Simulation summary

Calculations on ordered Hf0.75Ti0.25S1.5Se0.5 (Cm) with rev-vdW-DF2 yield a computed E_g^dir of 0.350 eV.
Calculations on In2AlP3 (Cmc2_1) with hybrid DFT (HSE06) yield an atomic volume of 23.8 A^3/atom.
With hybrid DFT (HSE06), we obtain for the (110) surface plane of Sr2V2O7 (distrontium divanadate) (C2/m) (11.8 Å slab) a mean nearest-neighbour distance of 1.822 Å, a slab thickness between the outermost nuclei of 10.27 Å and a minimum atomic pair distance r_min of 1.660 Å.
Calculations on a Sn(Y) center in ThSi2-type yttrium disilicide (I4_1/amd) (on 1 of 10 sublattice sites) with HISS yield a N(E) within ~0.4 eV of E_F of 0.353 states/eV per atom.
Calculations on a V(O)^0 center in FeAs2O (Pmc2_1) (vs. pure elements, 32 atoms/cell) with GAM (remark: doubtful: it includes the strain energy of another functional's geometry) yield a defect formation enthalpy ΔH_f of 2.58 eV.
With PET-OMat-S (machine-learned potential), we obtain for VPt2Pd6 (Fmmm) a softest optical mode frequency at q = 0 (negative if unstable) of 91.69 cm⁻¹.
With PET-OMAD-S (machine-learned potential), we obtain for a V(Ge)^0 center in Cs2GeSe4 (P-1) (vs. pure elements, 28 atoms/cell) a defect formation enthalpy ΔH_f of 1.72 eV.
Calculations on Sn2GeBr6 (P-31m) with vdW-DF2 yield a bulk modulus of 16 GPa.
With PBEsol+DMFT, we obtain for the (100) surface of CaPdNiP2 (I-4m2) (4.0 Å film) a maximum dynamically screened moment of a d shell in the paramagnetic state of 0.048 μ_B, a maximum equal-time d-shell moment of 0.955 μ_B and a quasiparticle mass enhancement 1/Z of 1.113.
Calculations on Ti3CN2 (P4/nmm) with hybrid DFT (HSE06) yield a N(E) within ~0.4 eV of E_F of 0.273 states/eV per atom.
With DFT (LDA), we obtain for Y6CSe5 (C2/m) (remark: doubtful: it includes the strain energy of another functional's geometry) a ΔH_f of -1.78 eV per atom.
With DFT (r2SCAN), we obtain for a W(Cu) center in delafossite YCuO2 (R-3m) (on 1 of 13 sublattice sites) (remark: doubtful) a maximum local spin moment of 0.317 μ_B.
Calculations on Ta3Al2C (P4_132) with rSCAN (remark: doubtful: it includes the strain energy of another functional's geometry) yield a ΔH_f of -0.55 eV per atom.
Calculations on Ba2N2At (C2/c) with DFT (PBEsol) (remark: without LO-TO splitting) yield a highest phonon wavenumber at q = 0 (without LO–TO splitting) of 1302 cm⁻¹.
Calculations on Li7Mg5Ni4Ag2 (Cm) with N12 (remark: doubtful: it includes the strain energy of another functional's geometry) yield an excess enthalpy over a mechanical mixture of P-3m1 Mg6Ni2Ag and P-3m1 Li6Ni2Ag of -7.412 meV/atom.
Calculations on the (10-10) surface plane of Cu11Al (P-62m) (7.6 Å slab) with BEEF-vdW yield a work function Φ of 4.61 eV.
With PET-MAD-S 1.6 (machine-learned potential), we obtain for the (001) surface plane of ReSeTe (F-43m) (15.3 Å slab) a surface energy of 0.57 J/m^2.
With hybrid DFT (HSE06), we obtain for the (11-20) surface plane of RbLiRuF6 (P312) (10.6 Å slab) a computed band-gap energy of 1.89 eV.
Calculations on Ta2NbMo5 (I4/mmm) with r2SCAN+SOC (remark: doubtful: it includes the strain energy of another functional's geometry) yield a ΔH_f of -0.16 eV per atom.
Calculations on a Cu(V) center in tetragonal lanthanum orthovanadate (I4_1/amd) (on 1 of 6 sublattice sites) with mBEEF (remark: doubtful: the moment doesn't fit the electron count, so bands are partly filled on this k-mesh) yield a cell spin magnetic moment of 2.666 μ_B and a maximum local spin moment of 0.823 μ_B.
With PET-OMat-S (machine-learned potential), we obtain for a neutral C vacancy in SnSi3C2Ge2 (Fmm2) (32-atom cell, from the pure elements) a defect formation enthalpy ΔH_f of 0.34 eV.
With DFT (r2SCAN), we obtain for the (100) surface plane of Hf2Ni2Zn3 (C2/m) (8.2 Å slab) a mean nearest-neighbour distance of 2.430 Å, a slab thickness between the outermost nuclei of 6.234 Å and a minimum atomic pair distance r_min of 2.404 Å.
Calculations on Mn substituting for Cu (site 2 of 2) in CaMg6Cu6 (C2/m) (1 in 12) with DFT (r2SCAN) yield an a-axis length of 10.60 Å, a lattice parameter b of 9.209 Å, a lattice parameter c of 5.196 Å, an average distance from the dopant site to its 10 nearest neighbors of 2.745 Å and a relative change in volume per atom of 1.663 %.
Calculations on the (100) surface plane of NiFe (P4/nmm) (3.7 Å slab) with EAM (force field) yield a surface energy of 2.01 J/m^2.
Calculations on a B(i)^0 center in Ta3W2Mo2P7 (P3m1) (cell size N_atoms = 42) with DFT (r2SCAN) yield a maximum change in position of a host atom of 0.107 Å.
Calculations on W substituting for Ni in Ni (Fm-3m) (12.5% W) with DFT (PBEsol) yield a N(E) within ~0.4 eV of E_F of 1.267 states/eV per atom and a spin polarisation in the vicinity of the Fermi level of -11.42 %.
Calculations on Ba4Mo2SO7 (C2/m) with hybrid DFT (HSE06) (remark: doubtful: a missing or small moment may come from starting with too little spin, or none) yield a N(E) within ~0.4 eV of E_F of 0.285 states/eV per atom.
With MS-PBEl, we obtain for SnSi15 (P3m1) a N(E) within ~0.4 eV of E_F of 0.054 states/eV per atom.
With PET-MAD-S 1.6 (machine-learned potential), we obtain for HgZn2SSe2 (Cm) (remark: without LO-TO splitting) a highest phonon wavenumber at q = 0 (without LO–TO splitting) of 292 cm⁻¹.
Calculations on the (11-20) surface plane of Sc2InS (R-3m) (3.5 Å slab) with r2SCAN+D3(BJ) yield a work function Φ of 3.54 eV.
With HLE17, we obtain for CoRhAs2S2 (P21) (remark: doubtful) a hole conductivity effective mass (directional harmonic mean) of 0.444 m₀.
Calculations on a H(i)^0 center in IrPt3 (Pm-3m) (32-site supercell, μ_Ir at the Ir-rich limit) with MACE-MPA-0 (machine-learned potential) yield a defect formation enthalpy ΔH_f of 0.49 eV.